Compound & Symmetry & System & Functional & Calculated energy gap [eV] \\
\hline
Cu2ZnIn2Se5 & No. 8 & - & SCAN0 & 1.54 \\
MgCd2O3 & P-3m1 & - & M08-HX & 5.29 \\
Sc3GaO & Pm-3m & on the lattice of Sc3FeO & LDA+U+SOC & 0.00 \\
ordered Sr0.5Ca0.5Cd & No. 225 & - & LDA & 0.00 \\
BiAlO3 & No. 167 & - & r²SCAN & 2.98 \\
ordered Sn0.25Si0.75 & No. 160 & - & evGW@r2SCAN & 0.73 \\
YScIn2N4 & No. 166 & 5 GPa & GW (G0W0 from r2SCAN) & 2.94 \\
Ti4RuIrSi4 & C2/m & - & HISS & 0.00 \\